{"formula": "amorphous InGaZnO_x (In/Ga/Zn molar ratio 4/1/1)", "case": "In atom (with a share of the trapped electrons; neighbours O at 2.08, 2.15 and 2.16 Å; nearest metal Zn at 2.74 Å; 1.78 Å from the defect) at an O vacancy with one H 4.2 Å away (charge -1; as H on metal; the missing O was bonded to 1 In and 2 Ga; the metals nearest to the vacant site are Zn at 1.7 Å, In at 1.8 Å, In at 2.3 Å, In at 2.4 Å and Ga at 3.5 Å)", "xc": "HSE06 ΔSCF on r2SCAN geometries", "remark": "not checked against measurements; a learned potential made the glass; metals trap two of the electrons, and in HSE06 such forms are almost never as stable as charge +1; without the cell's charged background, about 0.2 eV higher per unit of positive charge", "In 3d XPS binding energy shift vs. the mean over In atoms in the defect-free film [eV]": 0.07}
{"formula": "amorphous In-Ga-Zn oxide (In:Ga:Zn = 3:1:2)", "case": "In atom (with a share of the trapped electrons; neighbours O at 2.15, 2.21, 2.24, 2.28 and 2.40 Å; nearest metal In at 2.78 Å; 2.86 Å from the defect) at interstitial H (charge -1; as a hydroxyl; nearest metals Ga at 2.3 Å, Zn at 2.5 Å, In at 2.6 Å, In at 2.8 Å and Zn at 2.8 Å)", "xc": "LAK ΔSCF on r2SCAN geometries", "remark": "not checked against measurements; a learned potential made the glass; it may ionize in a larger cell; metals trap two of the electrons, and in HSE06 such forms are almost never as stable as charge +1; without the cell's charged background, about 0.2 eV higher per unit of positive charge", "In 3d XPS binding energy shift vs. the mean over In atoms in the defect-free film [eV]": -0.58}
{"formula": "a-In-Ga-O (cation ratio In:Ga = 3:1)", "case": "In atom (with a share of the trapped electrons; neighbours O at 2.13, 2.18, 2.21 and 2.23 Å; nearest metal In at 2.81 Å; 3.61 Å from the defect) at an O vacancy holding one H (charge -1; as H on metal; the missing O was bonded to 4 In; nearest metals In at 2.0 Å, In at 2.3 Å, In at 2.3 Å, In at 2.3 Å and In at 3.6 Å)", "xc": "r2SCAN ΔSCF", "remark": "not checked against measurements; a learned potential made the glass; it may ionize in a larger cell; metals trap two of the electrons, and in HSE06 such forms are almost never as stable as charge +1; without the cell's charged background, about 0.2 eV higher per unit of positive charge", "In 3d XPS binding energy shift vs. the mean over In atoms in the defect-free film [eV]": -0.59}
{"formula": "a-In-Zn-O (cation ratio In:Zn = 1:2)", "case": "In atom (neighbours O at 2.02, 2.06, 2.11, 2.25 and 2.27 Å; nearest metal Zn at 3.14 Å; 2.31 Å from the defect) at an O vacancy (charge +2; the missing O was bonded to 2 In and 2 Zn; nearest metals Zn at 1.7 Å, In at 2.2 Å, In at 2.3 Å, Zn at 2.9 Å and Zn at 3.2 Å)", "xc": "LAK ΔSCF on r2SCAN geometries", "remark": "not checked against measurements; a learned potential made the glass; without the cell's charged background, about 0.2 eV higher per unit of positive charge", "In 3d XPS binding energy shift vs. the mean over In atoms in the defect-free film [eV]": -0.07}
{"formula": "amorphous InGaZnO_x (In/Ga/Zn molar ratio 2/1/3)", "case": "In atom (neighbours O at 2.07, 2.20, 2.25 and 2.36 Å; H at 1.76 Å; nearest metal In at 3.29 Å; 1.76 Å from the defect) at an O vacancy holding two H (charge 0; as two H on metals; the missing O was bonded to 3 In and 1 Zn; nearest metals In at 2.0 Å, Zn at 2.3 Å, In at 2.5 Å, In at 2.5 Å and Zn at 2.6 Å)", "xc": "HSE06 ΔSCF on r2SCAN geometries", "remark": "not checked against measurements; a learned potential made the glass", "In 3d XPS binding energy shift vs. the mean over In atoms in the defect-free film [eV]": 0.27}
{"formula": "a-In-Zn-O (cation ratio In:Zn = 1:3)", "case": "In atom (with a share of the trapped electrons; neighbours O at 2.14, 2.19 and 2.22 Å; nearest metal In at 2.86 Å; 1.79 Å from the defect) at an O vacancy (charge 0; the missing O was bonded to 3 In and 1 Zn; nearest metals In at 1.8 Å, In at 2.0 Å, Zn at 2.5 Å, In at 2.7 Å and In at 3.5 Å)", "xc": "LAK ΔSCF on r2SCAN geometries", "remark": "not checked against measurements; a learned potential made the glass; it may ionize in a larger cell", "In 3d XPS binding energy shift vs. the mean over In atoms in the defect-free film [eV]": -0.50}
{"formula": "a-In-Ga-O (cation ratio In:Ga = 1:1)", "case": "In atom (neighbours O at 2.04, 2.12, 2.22 and 2.24 Å; H at 1.81 Å; nearest metal In at 3.24 Å; 1.81 Å from the defect) at interstitial H (charge -1; as H on metal; nearest metals In at 1.8 Å, In at 2.2 Å, In at 2.5 Å, Ga at 3.0 Å and Ga at 3.2 Å)", "xc": "HSE06 ΔSCF on r2SCAN geometries", "remark": "not checked against measurements; a learned potential made the glass; usually not the lowest form at this charge; without the cell's charged background, about 0.2 eV higher per unit of positive charge", "In 3d XPS binding energy shift vs. the mean over In atoms in the defect-free film [eV]": -0.39}
{"formula": "amorphous In-Zn oxide (In:Zn = 1:5)", "case": "In atom (neighbours O at 2.02, 2.08, 2.20, 2.24, 2.26 and 2.49 Å; nearest metal Zn at 2.85 Å; 2.74 Å from the defect) at interstitial H (charge +1; as a hydroxyl; nearest metals Zn at 2.4 Å, Zn at 2.4 Å, Zn at 2.6 Å, Zn at 2.6 Å and In at 2.7 Å)", "xc": "LAK ΔSCF on r2SCAN geometries", "remark": "not checked against measurements; a learned potential made the glass; without the cell's charged background, about 0.2 eV higher per unit of positive charge", "In 3d XPS binding energy shift vs. the mean over In atoms in the defect-free film [eV]": -0.16}
{"formula": "amorphous-phase In2O3", "case": "In atom (neighbours O at 2.08, 2.14, 2.26, 2.29 and 2.32 Å; H at 1.85 Å; nearest metal In at 3.04 Å; 1.85 Å from the defect) at an O vacancy holding one H (charge -1; as H on metal; the missing O was bonded to 4 In; nearest metals In at 1.9 Å, In at 2.2 Å, In at 2.4 Å, In at 2.4 Å and In at 3.4 Å)", "xc": "LAK ΔSCF on r2SCAN geometries", "remark": "not checked against measurements; a learned potential made the glass; it may ionize in a larger cell; metals trap two of the electrons, and in HSE06 such forms are almost never as stable as charge +1; includes a lasting rearrangement of the glass; without the cell's charged background, about 0.2 eV higher per unit of positive charge", "In 3d XPS binding energy shift vs. the mean over In atoms in the defect-free film [eV]": -0.30}
{"formula": "amorphous In-Ga-Zn oxide (In:Ga:Zn = 2:1:2)", "case": "In atom (neighbours O at 2.16, 2.25, 2.31, 2.33 and 2.34 Å; H at 1.87 Å; nearest metal Zn at 2.88 Å; 1.87 Å from the defect) at an O vacancy holding one H (charge -1; as H on metal; the missing O was bonded to 1 In, 1 Ga and 1 Zn; nearest metals Ga at 1.8 Å, Zn at 1.9 Å, Zn at 2.5 Å, In at 2.7 Å and Ga at 3.6 Å)", "xc": "r2SCAN ΔSCF", "remark": "not checked against measurements; a learned potential made the glass; it may ionize in a larger cell; metals trap two of the electrons, and in HSE06 such forms are almost never as stable as charge +1; without the cell's charged background, about 0.2 eV higher per unit of positive charge", "In 3d XPS binding energy shift vs. the mean over In atoms in the defect-free film [eV]": -0.05}
{"formula": "a-In-Ga-O (cation ratio In:Ga = 1:5)", "case": "In atom (with a share of the trapped electrons; neighbours O at 2.09, 2.18, 2.23 and 2.42 Å; nearest metal Ga at 2.58 Å; 3.24 Å from the defect) at an O vacancy holding one H (charge -1; as H on metal; the missing O was bonded to 3 Ga; nearest metals Ga at 1.7 Å, Ga at 1.8 Å, Ga at 2.2 Å, In at 3.2 Å and Ga at 3.4 Å)", "xc": "r2SCAN ΔSCF", "remark": "not checked against measurements; a learned potential made the glass; metals trap two of the electrons, and in HSE06 such forms are almost never as stable as charge +1; without the cell's charged background, about 0.2 eV higher per unit of positive charge", "In 3d XPS binding energy shift vs. the mean over In atoms in the defect-free film [eV]": -0.28}
{"formula": "amorphous In-Zn oxide (In:Zn = 2:1)", "case": "In atom (with a share of the trapped electrons; neighbours O at 2.06, 2.14, 2.21 and 2.24 Å; nearest metal Zn at 2.73 Å; 5.04 Å from the defect) at interstitial H (charge -1; as a hydroxyl; nearest metals Zn at 2.3 Å, Zn at 2.4 Å, Zn at 2.7 Å, In at 2.7 Å and In at 3.0 Å)", "xc": "r2SCAN ΔSCF", "remark": "not checked against measurements; a learned potential made the glass; it may ionize in a larger cell; metals trap two of the electrons, and in HSE06 such forms are almost never as stable as charge +1; without the cell's charged background, about 0.2 eV higher per unit of positive charge", "In 3d XPS binding energy shift vs. the mean over In atoms in the defect-free film [eV]": -0.99}
{"formula": "CuAu-I ordered In0.5Ga0.5As", "sg": "#115", "case": "Ru dopant on a Ga site (Ru_Ga), In and Ga in alternate (001) planes (the real alloy is mostly random), charge +1, atom: In with 4 As at 2.62 to 2.67 Å, 4.2 Å from the defect", "xc": "HSE06 ΔSCF on r2SCAN geometries", "remark": "such values missed their lab check, which had only other elements; one k-point can split like atoms by about 0.3 eV", "In 3d core-electron binding energy shift (ΔCEBE) relative to the pristine lattice [eV]": 0.16}
{"formula": "amorphous InGaZnO_x (In/Ga/Zn molar ratio 3/1/1)", "case": "nearest metal to an H on metal at an O vacancy holding one H (charge +1)", "xc": "HSE06 ΔSCF on r2SCAN geometries", "remark": "not checked against measurements; a learned potential made the glass; without the cell's charged background, about 0.2 eV higher per unit of positive charge; some sites include a lasting rearrangement of the glass", "In 3d BE shift vs. the defect-free film's In mean (lowest of 10 In sites) [eV]": -0.17, "highest In 3d core-level shift among 10 In sites, relative to the mean In 3d binding energy of the defect-free film [eV]": 0.56, "ΔEB(In 3d) averaged over the 6 sites with a first coordination shell of 4 O and 1 H, measured from the mean In value in the film without defects [eV]": 0.22, "ΔEB(In 3d) averaged over the 4 sites with a first coordination shell of 5 O and 1 H, measured from the mean In value in the film without defects [eV]": 0.05}
{"formula": "amorphous In-Ga-Zn oxide (In:Ga:Zn = 1:3:2)", "case": "In atom (neighbours O at 2.08, 2.09, 2.10, 2.13 and 2.22 Å; nearest metal Zn at 3.11 Å), defect-free, quenched sample 6", "xc": "r2SCAN ΔSCF", "remark": "not checked against measurements; a learned potential made the glass", "In 3d XPS binding energy shift vs. the mean over In atoms in the defect-free film [eV]": 0.01}
{"formula": "a-In-Ga-O (cation ratio In:Ga = 1:2)", "case": "In atom (with a share of the trapped electrons; neighbours O at 2.11, 2.13, 2.16 and 2.30 Å; nearest metal In at 2.77 Å; 2.87 Å from the defect) at interstitial H (charge -1; as a hydroxyl; nearest metals Ga at 2.4 Å, Ga at 2.4 Å, Ga at 2.5 Å, Ga at 2.7 Å and In at 2.9 Å)", "xc": "LAK ΔSCF on r2SCAN geometries", "remark": "not checked against measurements; a learned potential made the glass; metals trap two of the electrons, and in HSE06 such forms are almost never as stable as charge +1; includes a lasting rearrangement of the glass; without the cell's charged background, about 0.2 eV higher per unit of positive charge", "In 3d XPS binding energy shift vs. the mean over In atoms in the defect-free film [eV]": -0.31}
{"formula": "amorphous InGaZnO_x (In/Ga/Zn molar ratio 1/4/1)", "case": "In atom (with a share of the trapped electrons; neighbours O at 2.16, 2.16 and 2.17 Å; nearest metal Zn at 2.63 Å; 4.05 Å from the defect) at an O vacancy holding one H (charge -1; as H on metal; the missing O was bonded to 1 In, 1 Ga and 1 Zn; nearest metals Ga at 1.7 Å, In at 2.0 Å, Zn at 2.2 Å, Ga at 3.2 Å and Ga at 3.7 Å)", "xc": "HSE06 ΔSCF on r2SCAN geometries", "remark": "not checked against measurements; a learned potential made the glass; metals trap two of the electrons, and in HSE06 such forms are almost never as stable as charge +1; without the cell's charged background, about 0.2 eV higher per unit of positive charge", "In 3d XPS binding energy shift vs. the mean over In atoms in the defect-free film [eV]": -0.80}
{"formula": "amorphous InGaZnO_x (In/Ga/Zn molar ratio 2/3/1)", "case": "In atom (neighbours O at 2.11, 2.12, 2.17, 2.27 and 2.30 Å; H at 1.98 Å; nearest metal In at 3.18 Å; 1.97 Å from the defect) at an O vacancy holding one H (charge +1; as H on metal; the missing O was bonded to 3 In; nearest metals In at 2.0 Å, In at 2.1 Å, In at 2.4 Å, Ga at 3.1 Å and Zn at 3.3 Å)", "xc": "HSE06 ΔSCF on r2SCAN geometries", "remark": "not checked against measurements; a learned potential made the glass; without the cell's charged background, about 0.2 eV higher per unit of positive charge", "In 3d XPS binding energy shift vs. the mean over In atoms in the defect-free film [eV]": 0.00}
{"formula": "amorphous InGaZnO_x (In/Ga/Zn molar ratio 5/1/6)", "case": "In atom (with a share of the trapped electrons; neighbours O at 2.07, 2.16, 2.24 and 2.38 Å; nearest metal In at 2.90 Å; 3.94 Å from the defect) at interstitial H (charge -1; as a hydroxyl; nearest metals Zn at 2.3 Å, Zn at 2.4 Å, Zn at 2.5 Å, In at 2.9 Å and Zn at 2.9 Å)", "xc": "LAK ΔSCF on r2SCAN geometries", "remark": "not checked against measurements; a learned potential made the glass; it may ionize in a larger cell; metals trap two of the electrons, and in HSE06 such forms are almost never as stable as charge +1; includes a lasting rearrangement of the glass; without the cell's charged background, about 0.2 eV higher per unit of positive charge", "In 3d XPS binding energy shift vs. the mean over In atoms in the defect-free film [eV]": -0.79}
{"formula": "amorphous InGaZnO_x (In/Ga/Zn molar ratio 3/2/1)", "case": "In atom (neighbours O at 2.04, 2.06, 2.20, 2.24 and 2.33 Å; nearest metal In at 2.95 Å), defect-free, quenched sample 8", "xc": "LAK ΔSCF on r2SCAN geometries", "remark": "not checked against measurements; a learned potential made the glass", "In 3d XPS binding energy shift vs. the mean over In atoms in the defect-free film [eV]": -0.07}
{"formula": "a-In-Zn-O (cation ratio In:Zn = 5:1)", "case": "In atom (neighbours O at 2.06, 2.10, 2.12, 2.14 and 2.32 Å; nearest metal In at 3.16 Å; 2.47 Å from the defect) at an O vacancy (charge +2; the missing O was bonded to 3 In; nearest metals In at 2.3 Å, In at 2.5 Å, In at 2.8 Å, In at 3.2 Å and In at 3.2 Å)", "xc": "LAK ΔSCF on r2SCAN geometries", "remark": "not checked against measurements; a learned potential made the glass; without the cell's charged background, about 0.2 eV higher per unit of positive charge", "In 3d XPS binding energy shift vs. the mean over In atoms in the defect-free film [eV]": 0.59}
{"formula": "a-In-Ga-O (cation ratio In:Ga = 2:1)", "case": "metal with a share of the trapped electrons at an O vacancy (charge 0)", "xc": "LAK ΔSCF on r2SCAN geometries", "remark": "not checked against measurements; a learned potential made the glass; some sites may ionize in a larger cell; some sites aren't minima in HSE06; some sites include a lasting rearrangement of the glass", "In 3d XPS binding-energy shift from the element's average in the defect-free film (mean over 40 In-occupied sites) [eV]": -0.34, "In 3d BE shift vs. the defect-free film's In mean (lowest of 40 In sites) [eV]": -0.88, "highest In 3d core-level shift among 40 In sites, relative to the mean In 3d binding energy of the defect-free film [eV]": 0.11, "1σ spread of the In 3d core-level binding-energy shift over 40 sites where that atom is In [eV]": 0.26, "In 3d BE shift vs. the defect-free film's In mean (average of the 5 sites with 3 O as bonded neighbors) [eV]": -0.26, "In 3d BE shift vs. the defect-free film's In mean (average of the 16 sites with 4 O as bonded neighbors) [eV]": -0.38}
{"formula": "α-SnO", "sg": "#129", "case": "vacancy–In defect pair (V_O–In_Sn), charge +1, atom: In with 3 O at 2.28 to 2.41 Å, part of the defect", "xc": "PBEsol ΔSCF on r2SCAN geometries", "remark": "such values missed their lab check, which had only other elements", "In 3d binding energy minus that of indium substituting for tin in charge state -1 [eV]": 0.54}
{"formula": "amorphous In-Ga-Zn oxide (In:Ga:Zn = 1:2:1)", "case": "In atom (with a share of the trapped electrons; neighbours O at 2.21, 2.25, 2.30, 2.31 and 2.32 Å; nearest metal Ga at 2.75 Å; 1.69 Å from the defect) at an O vacancy with one H 2.3 Å away (charge -1; as H on metal; the missing O was bonded to 1 In, 2 Ga and 1 Zn; the metals nearest to the vacant site are Ga at 1.6 Å, In at 1.7 Å, Ga at 2.5 Å, Zn at 2.6 Å and In at 3.7 Å)", "xc": "LAK ΔSCF on r2SCAN geometries", "remark": "not checked against measurements; a learned potential made the glass; metals trap two of the electrons, and in HSE06 such forms are almost never as stable as charge +1; without the cell's charged background, about 0.2 eV higher per unit of positive charge", "In 3d XPS binding energy shift vs. the mean over In atoms in the defect-free film [eV]": -0.41}